We ran r2SCAN+D3(BJ) on a free-standing 2D crystal of SnS2 (2L, parallel orientation, S eclipsing S) and found that its electron affinity is 5.25 eV.